DFT results

We ran PBEsol on the In<sub>2</sub>Pd<sub>2</sub>Zn (100) surface (space group No. 127) (d<sub>slab</sub> = 6.9 Å) and found that its surface energy is 1.4 J/m².
We ran PET-OMat-S (machine-learned potential) on the CoFe<sub>6</sub> (0001) surface (space group No. 166) (d<sub>slab</sub> = 17.0 Å) and found that its surface energy is 2.7 J/m².
We ran r²SCAN on the (100) surface of Ga3Al2As5 (space group I-4m2) (8.0 Å film) and found that its surface energy is 0.8 J/m².
When the (110) surface of V5RhPt4 (space group P4/mmm) (7.6 Å film) is calculated with vdW-DF3-opt1 (remark: doubtful: it includes the strain energy of another functional's geometry), the surface energy is 3.0 J/m².
When the Cu<sub>2</sub>NiTi (001) surface (space group No. 129) (d<sub>slab</sub> = 10.4 Å) is calculated with LDA (remark: doubtful: it includes the strain energy of another functional's geometry), the surface energy is 2.5 J/m².
When the CdHgS<sub>2</sub> (100) surface (space group No. 33) (d<sub>slab</sub> = 7.2 Å) is calculated with HSE06, the surface energy is 0.3 J/m².
When the AgK<sub>2</sub>Rb<sub>3</sub>Sb<sub>2</sub> (11-20) surface (space group No. 166) (d<sub>slab</sub> = 9.1 Å) is calculated with r²SCAN, the surface energy is 0.4 J/m².
When the CdO<sub>3</sub>Zn<sub>2</sub> (110) surface (space group No. 139) (d<sub>slab</sub> = 6.7 Å) is calculated with PBEsol, the surface energy is 0.5 J/m².
We ran r2SCAN+rVV10 on the AgC<sub>2</sub>Rb (110) surface (space group No. 123) (d<sub>slab</sub> = 9.5 Å) and found that its surface energy is 0.2 J/m².
When the α-quartz germanium dioxide (10-11) surface (d<sub>slab</sub> = 10.3 Å) is calculated with rigid-ion Morse (force field), the surface energy is 1.7 J/m².
When the AlMoRh<sub>2</sub> (110) surface (space group No. 123) (d<sub>slab</sub> = 9.9 Å) is calculated with vdW-DF-cx (remark: doubtful: it includes the strain energy of another functional's geometry), the surface energy is 2.9 J/m².
We ran r²SCAN on the (001) surface of AuZn (space group P213) (7.5 Å film) and found that its surface energy is 0.8 J/m².
We ran r2SCAN+D3(BJ) on the AuSe<sub>3</sub>SrY (010) surface (space group No. 11) (d<sub>slab</sub> = 4.1 Å) and found that its surface energy is 0.7 J/m².
When the Pd<sub>2</sub>TiZr (110) surface (space group No. 123) (d<sub>slab</sub> = 8.7 Å) is calculated with HSE06 (remark: doubtful: it includes the strain energy of another functional's geometry), the surface energy is 1.6 J/m².
When the Ag<sub>8</sub>As (100) surface (space group No. 139) (d<sub>slab</sub> = 13.0 Å) is calculated with PBEsol, the surface energy is 1.1 J/m².
When the Ru<sub>4</sub>V<sub>3</sub>Zn (11-20) surface (space group No. 166) (d<sub>slab</sub> = 8.4 Å) is calculated with PBEsol, the surface energy is 2.8 J/m².